First-principles data

Formula & Symmetry & System & Functional & Result \\
\hline
copper & Fm$\bar{3}$m, no. 225 & Cu-site Ni impurity at the 60° dislocation (b = 1/2⟨110⟩), dislocation with b = 1/2⟨110⟩ lying along ⟨110⟩ in the (111) slip plane, defect–image distance 7.6 Å along the line & DFT-PBEsol & Ni nearest-neighbour distance in bulk 2.51 Å; Löwdin atomic charge on Ni (bulk) 0.01 e \\
SiC & F-43m & Ni on Si's site at the C core of the 90° Shockley partial, Burgers vector 1/6⟨112⟩, line along ⟨110⟩, glide plane (111), core structure: glide set, with the double-period reconstruction, one defect per 12.3 Å of line & DFT-r2SCAN & d$_{NN}$(Ni) at the dislocation core, q = 0 1.88 Å; Löwdin charge on Ni at the dislocation core in charge state 0 1.00 e; Hirshfeld moment on the Ni atom at the dislocation core (q = 0) 0.93 Bohr magnetons; distance r from the core center, most stable site, charge state 0 0.7 Å; excess Voronoi volume of its most stable site in the clean dislocation core, for charge state 0 5.1 % \\